Computed values

a C dangling bond (backed by three C, a C on a Si site of the top layer) with added H near the interface of SiO2 on the polar faces of 4H-SiC (model 4) (1.1 Å into the 4H-SiC from interface 1, the Si face, (0001), of 4H-SiC against SiO2) was studied in r²SCAN (remark: one site in one model; a lower structure may be missing; the same calculation in HSE06 missed its lab check), where its binding energy (positive if bound) relative to interstitial H 7.2 Å into the 4H-SiC (Fermi level at the VBM of 4H-SiC) equals 1.75 eV, its binding energy (positive if bound) relative to interstitial H 7.2 Å into the 4H-SiC (Fermi level at mid-gap of 4H-SiC) equals 4.09 eV and its binding energy (positive if bound) relative to interstitial H 7.2 Å into the 4H-SiC (Fermi level at the CBM of 4H-SiC) equals 2.91 eV.